| compound | space group | theory | spectral width of the hyperbolic regime [eV] | mean imaginary dielectric constant ε₂ due to interband transitions at wavelengths of 800 to 2500 nm |
|---|---|---|---|---|
| CuZn intermetallic | Pnma | DFT (r2SCAN) | 0.00 | 22 |
| MgCuGa | P-62m | DFT (r2SCAN) | 0.00 | 59 |
| tantalum tungsten selenide TaWSe4 | P-6m2 | r2SCAN+rVV10 | 0.17 | 1.9 |
| Mg8Pt2Zn intermetallic | Immm | DFT (r2SCAN) | 0.00 | 50 |
| Y3Rh2AuZn3 | P-62m | DFT (r2SCAN) | 0.00 | 49 |
| Mg2Pd3In3 intermetallic | P63/mcm | DFT (r2SCAN) | 0.00 | 43 |
| Ca3Ni2Ge3 | Cmcm | DFT (r2SCAN) | 0.00 | 21 |
| Ba2IrSi | R3m | r2SCAN+rVV10 | 0.00 | 22 |
| Sr2PtZn3Ga4 intermetallic | P-4m2 | DFT (r2SCAN) | 0.00 | 34 |
| Ni2InSn intermetallic | Pmm2 | DFT (r2SCAN) | 0.00 | 32 |
| potassium strontium telluride K8SrTe6 | I-42m | r2SCAN+rVV10 | 1.50 | 0.27 |
| La3Pd2Sn7 intermetallic | Cmmm | DFT (r2SCAN) | 0.00 | 42 |
| Zn15Ga | P-6m2 | DFT (r2SCAN) | 0.00 | 21 |
| KZnIn6 intermetallic | P4/mmm | DFT (r2SCAN) | 0.00 | 56 |
| SrPdPtGa5 | Imm2 | DFT (r2SCAN) | 0.00 | 40 |
| Hf3Pd2Zn4 | C2/m | DFT (r2SCAN) | 0.00 | 40 |